Computed values

HfSn3O8 [Amm2] by PBE0@PBE => calculated Eg (direct) 3.987 eV
β-SiBr₄, +0.75% [001] uniaxial strain by r²SCAN+rVV10 => calculated electronic band gap 4.62 eV
TiS₂ [Pca2₁], lattice parameters set to HfS₂ values by r2SCAN => effective mass of electrons 1.94 m0 [experiment: TiS2 (C6 (CdI2 type), P-3m1): electron mass = 1.5 m_e (9e+20 carriers per cm³, 298 K, n-type, slightly Ti-rich)]
PbZrSr₂O₆ [C2/m] by HSE06@PBE => calculated Eg (direct) 3.645 eV
A15 AlNb₃ [Pm-3n], -1% biaxial strain parallel to (110) by PET-OMat-S (machine-learned potential) => average volume per atom 17.6 Å³/atom
Cd3ZnTe4 [Cm], -3% biaxial strain in the (001) plane by PW91 => calculated electronic band gap 0.66 eV
Ga₇PAs₆ [R3m] by PBE+D3(BJ) => effective mass of electrons 0.03 m0
SiGe₃ [P-4m2], -3% biaxial strain parallel to (001), zero out-of-plane strain by GLLB-SC => calculated electronic band gap 0.42 eV